At the HSE06+D3(BJ) level, C<sub>20</sub>H<sub>10</sub>N<sub>4</sub>S<sub>2</sub> [P-1, no. 2] (under 1 GPa) (remark: doubtful: the cell isn't fully relaxed) shows a calculated band-gap energy of 1.08 eV.
According to DD-PBE0, Li<sub>2</sub>Ti<sub>7</sub>Nb<sub>6</sub>O<sub>30</sub> [P3, no. 143] has a calculated band-gap energy of 4.04 eV.
At the DFT-PBEsol level, Cu<sub>8</sub>GaGe<sub>2</sub> [Immm, no. 71] shows a calculated band-gap energy of 0.00 eV.
In the lab, In2Ge2O7 (C2/m) shows a band gap of 4.43 eV. According to DSH, In<sub>2</sub>Ge<sub>2</sub>O<sub>7</sub> [P4<sub>3</sub>2<sub>1</sub>2, no. 96] has a calculated band-gap energy of 5.08 eV.